hydroxylated β-Ga2O3(010), with 5.8 terminal OH and 5.8 bridging OH per nm², reaction O-Sn(iPr)(NMe2)2* + H2O → O-Sn(iPr)(NMe2)(OH)* + HNMe2 (co-reactant's ligand exchange; following O-H* + Sn(iPr)(NMe2)3 → O-Sn(iPr)(NMe2)2* + HNMe2; the grafted Sn is bonded to one O and two OH of the surface), 1.37 nm² cell | RPBE//r2SCAN+rVV10 (remark: r2SCAN+rVV10 missed its lab check on barriers; a barrierless path may exist; a higher saddle may lie on the way; the barrier may be largely the molecule's release from another site; the reference surface relaxed to a lower form) | Ea from the adsorbed state: 0.06 eV | ETS relative to separated reactants: -0.14 eV | backward barrier from the adsorbed products: 0.35 eV
(2×1) phase of H-covered Ge(001), reaction Si3H8(g) + H* → Si2H5* + SiH4(g) (exchange with a surface group; the molecule's Si atom gives one of its own H atoms to the leaving group, and takes the surface's) at a surface Sn atom next to Ge, surface cell area 2.56 nm² | ωB97M-V//r2SCAN+rVV10 with a CCSD(T) cluster correction (remark: not checked against measurements; a lower path may exist) | Ea from the adsorbed state: 1.86 eV | ETS relative to separated reactants: 1.25 eV | backward barrier from the adsorbed products: 2.14 eV | overall reaction barrier, maximum energy rise from any state to a subsequent state, including product desorption: 1.86 eV